Calculated properties

- ML GeS (structure type: SnS), at -1% biaxial strain, relaxed from a polar start: r2SCAN+rVV10 (remark: not checked against measurements) minimum bond length d(Ge–S) for Ge in 5-fold coordination 2.40 Å, longest Ge–S bond length (5-fold coordinated Ge) 3.43 Å